## 2H-MoS2 (P63/mmc) with Te on 6.25% of the S sites (2.3×10²¹ cm⁻³), bulk layered crystal, periodic array of neutral dopants, at the undoped r2SCAN+rVV10 lattice, no spin-orbit coupling
r²SCAN on r²SCAN+rVV10 geometries results
remark: not checked against measurements
energy of the conduction valley at K relative to the band edge in the undoped host: 0.064 eV
change in the K-point conduction valley energy measured from the band edge due to doping: 0.142 eV